Simulation summary

crystal  space group  case  functional  remark  H2O dissociation barrier relative to the adsorbed molecule at the r2SCAN level [eV]  energy of dissociatively adsorbed H2O with adjacent fragments, using the r²SCAN functional [eV]  DFT-r2SCAN transition-state energy for bond cleavage in H2O [eV]
Ti2Ni3Si  P63/mmc  (10-12) surface  r2SCAN meta-GGA  on (10−12), nearest to Ni and Ti  0.25  -2.59  -0.772